First-principles data

1. cubic Cu (space group Fm-3m), interstitial N at the dislocation whose line lies at 60° to its 1/2⟨110⟩ Burgers vector, b = 1/2⟨110⟩, line direction ⟨110⟩, slip plane (111), defect spacing of 7.6 Å along the line: r²SCAN on PBEsol geometries (remark: this method missed its lab check) binding energy to the dislocation (positive if they attract) 0.48 eV